crystal	space group	theory	optical reflectivity R at 450 nm [%]	optical reflectivity R at 550 nm [%]	optical reflectivity R at 633 nm [%]	optical reflectivity R at 650 nm [%]
InMgCa	No. 194	r2SCAN	45	60	65	65
Ga3Sn	Cmcm	r2SCAN	88	84	86	86
GaMg2Ca	No. 129	r2SCAN	76	73	70	70
GaYbGe	No. 194	r2SCAN	51	50	51	51
Pd3YSi	No. 99	r2SCAN	50	55	59	62
Rh4Cu3YO12	No. 204	r2SCAN+U	38	39	36	35
CaBa3Te2O9	No. 164	r2SCAN	8	6	17	20
InAgBa2	No. 11	r2SCAN	37	46	54	55